DFT results

[SevenNet-l3i5 (machine-learned potential)] Au1 H1 Na1 P1 S4 [P1, No. 1] (remark: doubtful: the cell and its end members may not have kept one structure): excess enthalpy over a mechanical mixture of P1 Au2HPS4 and P1 Na2HPS4 = -1.913 meV per atom